Task: estimate the r²SCAN result for Zn3MgSe4 (P-43m, no. 215).
Answer: Fröhlich polaron coupling constant α_e of conduction-band electrons 0.467, electron Fröhlich polaron binding energy E_pol 15.2 meV, electron large-polaron effective mass 0.160 mₑ, dimensionless Fröhlich parameter α (holes) 1.07, large hole polaron binding energy 35.2 meV and hole large-polaron effective mass 1.023 mₑ

Q: What does r²SCAN give for ilmenite-type ZnGeO3?
A: The Fröhlich polaron coupling constant α_e of conduction-band electrons is 1.27, the electron Fröhlich polaron binding energy E_pol is 91.8 meV, the electron large-polaron effective mass is 0.325 mₑ, the ⟨ħω_LO⟩ is 71 meV, the electronic dielectric constant used for the polaron calculation is 4.03 and the total (electronic + ionic) dielectric constant used for polaron modeling is 14.2.